Computed values

Compound & Symmetry & Theory & Remark & Result \\
\hline
strontium tungsten oxide Sr$_3$W$_2$O$_9$ & C2/c & DFT (r2SCAN) & - & maximum phonon frequency 897 1/cm; highest long-wavelength LO phonon frequency ω$_{LO}$ 897 1/cm; centroid of the phonon DOS 334 1/cm; Θ$_D$ from the first moment of the phonon DOS 641 K; widest phononic band gap 87 1/cm; zero-point vibrational energy 62.2 meV atom⁻¹ \\
Ca3Ce2ZrN6 & C2/m & DFT (r2SCAN) & - & maximum phonon frequency 567 1/cm; highest long-wavelength LO phonon frequency ω$_{LO}$ 561 1/cm; centroid of the phonon DOS 283 1/cm; Θ$_D$ from the first moment of the phonon DOS 544 K; widest phononic band gap 0 1/cm; zero-point vibrational energy 52.7 meV atom⁻¹ \\
terbium silver telluride TbAgTe$_2$ & P$\bar{4}$2$_1$m & r2SCAN+rVV10 & - & maximum phonon frequency 172 1/cm; highest long-wavelength LO phonon frequency ω$_{LO}$ 172 1/cm; centroid of the phonon DOS 93 1/cm; Θ$_D$ from the first moment of the phonon DOS 178 K; widest phononic band gap 0 1/cm; zero-point vibrational energy 17.2 meV atom⁻¹ \\
silver rhodium fluoride Ag$_6$RhF$_{12}$ & R$\bar{3}$ & DFT (r2SCAN) & may be too low, without LO-TO splitting & maximum phonon frequency 533 1/cm \\
copper metaborate CuB2O4 & - & DFT (r2SCAN) & - & maximum phonon frequency 1205 1/cm; centroid of the phonon DOS 625 1/cm; Θ$_D$ from the first moment of the phonon DOS 1199 K; widest phononic band gap 10 1/cm; zero-point vibrational energy 116.3 meV atom⁻¹; c$_v$ at 298 K 0.613 J g⁻¹ K⁻¹ \\
Sr3Mn2RhO9 & P-3m1 & r2SCAN+U & has imaginary modes; may be too low, without LO-TO splitting & maximum phonon frequency 719 1/cm \\
HgCd$_2$SeS$_2$ & Cmc2$_1$ & r2SCAN+rVV10 & - & maximum phonon frequency 290 1/cm; centroid of the phonon DOS 149 1/cm; Θ$_D$ from the first moment of the phonon DOS 287 K; widest phononic band gap 46 1/cm; zero-point vibrational energy 27.8 meV atom⁻¹; c$_v$ at 298 K 0.248 J g⁻¹ K⁻¹ \\
lanthanum titanium germanide LaTiGe$_3$ & P6$_3$/mmc & DFT (r2SCAN) & - & maximum phonon frequency 292 1/cm; centroid of the phonon DOS 165 1/cm; Θ$_D$ from the first moment of the phonon DOS 317 K; widest phononic band gap 6 1/cm; zero-point vibrational energy 30.8 meV atom⁻¹; c$_v$ at 298 K 0.290 J g⁻¹ K⁻¹ \\
olivine-type LiMnAsO$_4$ & - & r2SCAN+U & - & maximum phonon frequency 895 1/cm; highest long-wavelength LO phonon frequency ω$_{LO}$ 895 1/cm; centroid of the phonon DOS 370 1/cm; Θ$_D$ from the first moment of the phonon DOS 710 K; widest phononic band gap 233 1/cm; zero-point vibrational energy 68.8 meV atom⁻¹ \\
cobalt iron fluoride CoFeF$_4$ & P2$_1$/c & r2SCAN+U & - & maximum phonon frequency 530 1/cm; highest long-wavelength LO phonon frequency ω$_{LO}$ 530 1/cm; centroid of the phonon DOS 265 1/cm; Θ$_D$ from the first moment of the phonon DOS 508 K; widest phononic band gap 0 1/cm; zero-point vibrational energy 49.2 meV atom⁻¹ \\
NiIn$_2$GeO$_6$ & R3 & r2SCAN+U & - & maximum phonon frequency 677 1/cm; highest long-wavelength LO phonon frequency ω$_{LO}$ 671 1/cm; centroid of the phonon DOS 361 1/cm; Θ$_D$ from the first moment of the phonon DOS 693 K; widest phononic band gap 11 1/cm; zero-point vibrational energy 67.2 meV atom⁻¹ \\
K2Zr(NH2)6 & R-3c & DFT (r2SCAN) & - & maximum phonon frequency 3520 1/cm; highest long-wavelength LO phonon frequency ω$_{LO}$ 3520 1/cm; centroid of the phonon DOS 1075 1/cm; Θ$_D$ from the first moment of the phonon DOS 2062 K; widest phononic band gap 1804 1/cm; zero-point vibrational energy 199.9 meV atom⁻¹ \\
BaSr2Ca2F10 & I4/mmm & DFT (r2SCAN) & - & maximum phonon frequency 425 1/cm; highest long-wavelength LO phonon frequency ω$_{LO}$ 425 1/cm; centroid of the phonon DOS 222 1/cm; Θ$_D$ from the first moment of the phonon DOS 425 K; widest phononic band gap 0 1/cm; zero-point vibrational energy 41.2 meV atom⁻¹ \\
ErTaO4 & C2/c & DFT (r2SCAN) & - & maximum phonon frequency 843 1/cm; highest long-wavelength LO phonon frequency ω$_{LO}$ 835 1/cm; centroid of the phonon DOS 364 1/cm; Θ$_D$ from the first moment of the phonon DOS 699 K; widest phononic band gap 0 1/cm; zero-point vibrational energy 67.7 meV atom⁻¹ \\
CaSeO$_3$ & P2$_1$/c & DFT (r2SCAN) & - & maximum phonon frequency 858 1/cm; highest long-wavelength LO phonon frequency ω$_{LO}$ 858 1/cm; centroid of the phonon DOS 344 1/cm; Θ$_D$ from the first moment of the phonon DOS 659 K; widest phononic band gap 200 1/cm; zero-point vibrational energy 63.9 meV atom⁻¹ \\
KAlBr4 & Pnna & r2SCAN+rVV10 & - & maximum phonon frequency 431 1/cm; highest long-wavelength LO phonon frequency ω$_{LO}$ 431 1/cm; centroid of the phonon DOS 139 1/cm; Θ$_D$ from the first moment of the phonon DOS 266 K; widest phononic band gap 161 1/cm; zero-point vibrational energy 25.8 meV atom⁻¹ \\